Simulation summary

clean W(110) surface, reaction Hf(NMe2)4 → Hf(NMe2)3* + NMe2* (Hf(NMe2)4 = tetrakis(dimethylamido)hafnium) at a full inhibitor layer of benzotriazole (bound by benzotriazole → C6H5N3*; 2.0 per nm²), surface cell area 1.48 nm², p = 10 Pa / transition-state theory on rev-vdW-DF2//r2SCAN+rVV10 (remark: not checked against measurements; with estimated vibrations) / log10 of the net rate per site in s⁻¹, ignoring competing reactions (150 °C): -18.6 / log10 of the net rate per site in s⁻¹, ignoring competing reactions (250 °C): -16.4 / log10 of the net rate per site in s⁻¹, ignoring competing reactions (350 °C): -14.9
OH-terminated amorphous HfO₂ (6.7 OH nm⁻²), reaction HfCl4 → HfCl3* + Cl* at a full inhibitor layer of acetic acid (bound by AcOH + OH* → C2H3O2* + H2O; 6.7 per nm²), surface cell area 1.19 nm², p = 10 Pa / transition-state theory on r2SCAN+rVV10 (remark: not checked against measurements; from a constrained structure, not a true saddle; one patch of a glass that a learned potential made; other bonds change too; the final products' energy is unknown; with estimated vibrations) / log10 of the net rate per site in s⁻¹, ignoring competing reactions (150 °C): -37.0 / log10 of the net rate per site in s⁻¹, ignoring competing reactions (250 °C): -28.0 / log10 of the net rate per site in s⁻¹, ignoring competing reactions (350 °C): -23.6
bare TiN(100), reaction Ru(EtCp)2 → C14H17Ru* + H* (by C-H scission, on the surface's metal atoms; Ru(EtCp)2 = bis(ethylcyclopentadienyl)ruthenium) at a full inhibitor layer of bis(dimethylamino)dimethylsilane (bound by SiMe2(NMe2)2 → SiC4H12N* + C2H6N*; 1.1 per nm²), 1.78 nm² cell, gas at 10 Pa / transition-state theory on optB88-vdW//r2SCAN+rVV10 (remark: not checked against measurements; assumes that the H is carried off; from a constrained structure, not a true saddle; other bonds change too; with estimated vibrations) / log10 of the net rate per site in s⁻¹, ignoring competing reactions (150 °C): -9.1 / log10 of the net rate per site in s⁻¹, ignoring competing reactions (250 °C): -7.5 / log10 of the net rate per site in s⁻¹, ignoring competing reactions (350 °C): -6.4
OH-terminated amorphous SiO₂ (4.1 OH nm⁻²), reaction O-H* + HfCpCl3 → O-HfCl3* + CpH (HfCpCl3 = trichloro(cyclopentadienyl)hafnium) at a full inhibitor layer of acetic acid (bound by AcOH + OH* → C2H3O2* + H2O; 3.4 per nm²), less one molecule per cell,, surface cell area 1.45 nm², p = 10 Pa / transition-state theory on HSE06-D3(BJ)//r2SCAN+rVV10 (remark: not checked against measurements; one patch of a glass that a learned potential made; the slab has a lower form; with estimated vibrations) / log10 of the net rate per site in s⁻¹, ignoring competing reactions (150 °C): -8.4 / log10 of the net rate per site in s⁻¹, ignoring competing reactions (250 °C): -7.3 / log10 of the net rate per site in s⁻¹, ignoring competing reactions (350 °C): -6.5